First-principles data

DFT (r2SCAN) gives an Zn atom occupying an Ir site in amorphous Ir45Ta55 (mean value over the sites sampled) (remark: this method missed its lab check; a learned potential made the glass; only 2 sites gave a value; sites were chosen for an easy hop of the host's atom) an E_a(vacancy hop) − E_a(Ir self-hop), from barrier difference minus vacancy binding of -0.02 eV.